Simulation summary

Calculations on a substitutional S impurity at the O site neighboring a substitutional Sn impurity at the Hf site (SO–SnHf) in monoclinic hafnia (space group P2_1/c) (charge +2, on the O site with 3 Hf at 2.04 to 2.14 Å, atom: S with 1 O at 1.72 Å and 4 Hf at 2.48 to 3.30 Å, part of the defect) with r²SCAN ΔSCF (remark: such values missed their lab check, which had only other elements) yield a S 2p core-level binding energy shift relative to substitutional S on the O site in charge state 0 of 3.08 eV, an initial-state component of the S 2p XPS chemical shift, referenced to sulfur substituting for oxygen in the 0 charge state of 3.00 eV and a final-state relaxation contribution to the S 2p BE shift (reference: S on the O sublattice at charge 0) of 0.08 eV.